the aqueous cleavage of the B-O bond of [BF(OH)2-OH]⁻ by HF, 3 further explicit waters, etchant at 1 mol/L, an alternative to the lowest path found, direct path with no adduct | ωB97M-V/SMD//B3LYP-D4 (remark: this method missed its lab check) | largest free energy barrier at 25 °C measured from the reactants or any preceding minimum: 64.4 kJ/mol